Computed values

GeNbSb in P4/nmm, No. 129 was studied in DFT (r2SCAN), where its formation energy from the elements equals -0.37 eV per atom.

BiO$_{2}$ in C2/c, No. 15 was studied in r2SCAN+rVV10, where its formation energy from the elements equals -1.18 eV per atom.

OsPt$_{3}$Si$_{2}$ in P-4m2, No. 115 was studied in DFT (r2SCAN), where its formation energy from the elements equals -0.59 eV per atom.

Within r2SCANh, Ca$_{7}$MgO$_{16}$Zn$_{8}$ in P1, No. 1 is found to have a formation energy from the elements of -2.36 eV per atom.

InSbS3 in Pnma was studied in HSE06+D3, where its formation energy from the elements equals -0.52 eV per atom.

B$_{2}$O$_{6}$S in Ibam, No. 72 was studied in r2SCAN+rVV10, where its formation energy from the elements equals -1.97 eV per atom.

Within r2SCAN+U, MoO$_{6}$Sc$_{3}$ in R-3, No. 148 is found to have a formation energy from the elements of -3.42 eV per atom.

Cs$_{2}$O$_{6}$P$_{2}$Sr in R-3m, No. 166 was studied in DFT (r2SCAN), where its formation energy from the elements equals -2.63 eV per atom.

Within DFT (r2SCAN), BaSr16Zn7W8O48 in P-1 is found to have a formation energy from the elements of -2.71 eV per atom.

FH$_{2}$NZn in P2$_{1}$2$_{1}$2$_{1}$, No. 19 was studied in hybrid DFT (HSE06), where its formation energy from the elements equals -1.04 eV per atom.

Z phase (CrNNb) was studied in DFT-PBEsol, where its formation energy from the elements equals -0.89 eV per atom.

Within DFT (r2SCAN), AsCaCdHO$_{5}$ in P2$_{1}$2$_{1}$2$_{1}$, No. 19 is found to have a formation energy from the elements of -1.86 eV per atom.

Within r2SCAN+rVV10, AgW19Te6Se32 in R3 is found to have a formation energy from the elements of -0.45 eV per atom.

F$_{6}$SnTi in P-43m, No. 215 was studied in DFT (r2SCAN), where its formation energy from the elements equals -3.18 eV per atom.

BO$_{4}$V in P2$_{1}$/c, No. 14 was studied in DFT (r2SCAN), where its formation energy from the elements equals -2.49 eV per atom.

Within r2SCANh, CaZnWO5 in C2/m is found to have a formation energy from the elements of -2.41 eV per atom.